Computed values

Crystal & Symmetry & lab value & Functional & Result \\
\hline
Li4Ni3Sn(PO4)4 & Pm & - & r2SCAN+U & calculated lowest direct bandgap 2.35 eV \\
zinc orthotitanate & Imma & Zn2TiO4 (cubic inverse spinel, Fd-3m): optical gap 3.56 eV (direct Tauc plot, phase assigned within multiphase powder, diffuse reflectance Tauc plot); Zn2TiO4 (spinel, Fd-3m): density 5.12 g/cm³ & r2SCANh & calculated lowest direct bandgap 3.05 eV; density 5.37 g/cm3; E$_{hull}$ (compound itself excluded from the hull) 30 meV per atom \\
Li5TaO5 & C2/m & - & r2SCAN & electron polaron level below the CBM 1.05 eV; self-trapping energy E$_{ST}$ for electrons 0.42 eV; E$_{ST}$ (electron localised on a metal or metalloid) 0.42 eV \\
Ra$_4$Ge$_2$O & P2$_1$/m & - & r2SCAN & calculated energy gap 0.00 eV \\